formula	symmetry	method	result
Zr4InGaC2	R-3m, No. 166	vdW-DF3-opt2	density of states within about 0.2 eV of the Fermi level 0.343 states/eV per atom
BaNiCu2	R3m, No. 160	HSE06 hybrid DFT	density of states within about 0.2 eV of the Fermi level 0.375 states/eV per atom; mean Fermi velocity 6.975 10⁵ m/s